First-principles data

With r2SCAN, we obtain for the (10-10) surface of hexagonal Na3Sb (space group P63/mmc) (4.6 Å film) an E_vac − E_CBM of 2.2 eV. In the lab, Na3Sb (P63/mmc) shows an electron affinity of 2.1 eV.

With WC, we obtain for a ZrCuSiP(100) slab (space group P4/nmm) (5.3 Å thin film) a density of electronic states g(E) within roughly 0.2 eV on either side of the Fermi level of 0.683 states/eV per atom.

Calculations on Ti substituting for As in PbAs2O6 (space group P-31m) (1 of 6 replaced) with r2SCAN yield a ΔE_sub of -4.3 eV.

With MACE-MPA-0 (machine-learned potential), we obtain for Lu substituting for Sc in ScNbCo2Sb2 (space group R3m) (1 of 4 replaced) a ΔE_sub of 0.3 eV.